LiCa2AlSi2 (space group Ibam); DFT-r2SCAN; formation energy from the elements: -0.5 eV/atom